r2SCAN predicts that Cr2TiSe4 (space group Cm) has a formation energy of -1.0 eV/atom. r2SCAN+U predicts that LiPbMnCl6 (space group No. 163) has a mean Bader charge (Li) of 0.91 e, a mean Bader charge (Pb) of 1.41 e, a mean Bader charge (Mn) of 1.58 e and a mean Bader charge (Cl) of -0.65 e. r2SCAN+rVV10 gives YInSeS (space group P-6m2) a distance to the next valence band of 1.25 eV. r2SCAN+U predicts that SrCaMn2O6 (space group No. 121) has a mean Bader basin volume (Sr) of 14.1 Å³, a mean Bader basin volume (Ca) of 11.3 Å³, a mean Bader basin volume (Mn) of 6.5 Å³ and a mean Bader basin volume (O) of 11.3 Å³. r2SCAN predicts that Sr2Pt4SnSb3 (space group No. 115) has a reflectance (450 nm) of 39 %, a reflectance (550 nm) of 51 %, a reflectance (633 nm) of 55 % and a reflectance (650 nm) of 54 %. r2SCAN gives CaMg3Ni2 (space group No. 191) a volume of 19 Å³/atom. r2SCAN+rVV10 shifted to the HSE06 gap gives Rb2PtHgH6 (space group P-3m1) a refractive index at 589 nm (across c) of 1.80 and a refractive index at 589 nm (along c) of 1.88. r2SCAN gives BaRu2Ga9 (space group No. 191) a resistivity times mean free path along worst axis of 26.9 ×10⁻¹⁶ Ω m². r2SCAN predicts that SrCaNi2In4 (space group No. 38) has an elastic constant (C11) of 104 GPa, an elastic constant (C12) of 55.1 GPa, an elastic constant (C13) of 35.4 GPa, an elastic constant (C22) of 108 GPa, an elastic constant (C23) of 39.4 GPa and an elastic constant (C33) of 64.3 GPa. r2SCAN predicts that IrAgIn4 (space group No. 140) has a volume of 21 Å³/atom. r2SCAN predicts that BaGa3Al4 (space group No. 123) has a field gradient Vzz (Ba) of 3.12 ×10²¹ V/m², a field gradient's asymmetry (Ba) of 0.00, a quadrupole coupling size (Ba) of 17.8 MHz, a highest NQR line (Ba) of 8.89 MHz, a field gradient Vzz (Al) of -1.74 ×10²¹ V/m² and a field gradient's asymmetry (Al) of 0.29. r2SCAN+rVV10 predicts that SrLaAgTe3 (space group Cmcm) has an electron mass (along a) of 0.43 m_e, an electron mass (along c) of 1.2 m_e and an electron mass (along b) of 1.3 m_e.